Computed values

orthorhombic Ga2AgCuPt4 (Cmmm, #65) was studied in PET-OMAD-S (machine-learned potential), where its mixing energy relative to Pt2CuGa and Pt2AgGa in the I4/mmm structure equals 10.12 meV atom⁻¹.